First-principles data

CuTaSe3 (space group Amm2); PET-OMAD-S (machine-learned potential); V/N 19.8 Å3/atom
CaLaInO4 (space group I4mm, No. 107); GGA-PBE; V/N 15.2 Å3/atom
FeZnSSe (space group Cm); vdW-DF-cx; magnetization M 0.00 μB per atom
TaW2Mo2C5 (space group P-6m2, No. 187), P-6m2-type order, 13% pairs of dissimilar atoms; GGA-PBEsol; ΔHf -0.24 eV/atom
Ba2RuNbO6 (space group P4/mmm), +1% biaxial strain in the (001) plane; GGA-PBE; magnetization M 0.13 μB per atom
InGaN2 (space group Pmn21); GGA-PBE; V/N 13.8 Å3/atom
MoWSSe3 (space group P3m1, No. 156); GGA-PBEsol; computed VBM–CBM gap 0.78 eV
Pd2CuIn (space group P-6m2, No. 187); PET-MAD-S 1.6 (machine-learned potential); lowest ω_opt(Γ) (< 0 if imaginary) 133.3 cm-1